Q: What does HSE06 on r2SCAN geometries give for a Ga atom (bonded to 5 O at 1.82 to 2.08 Å) in amorphous InGaZnO₄ generated with a cooling rate of 270 K/ps (pristine structure from quench run 5) (remark: such values missed their lab check; a learned potential made the glass)?
A: The ⁷¹Ga QCC (C_Q) is -16.1 MHz.